Computed values

crystal  space group  functional  calculated width of the largest electronic gap close to E_F [eV]  calculated occupied-unoccupied gap [eV]
monoclinic Cd6S2Se3Te  Pm  SCAN  0.685  0.685